r2SCAN+rVV10 gives Ti<sub>4</sub>CO<sub>2</sub> in R-3m a volume of 10.9 Å³/atom.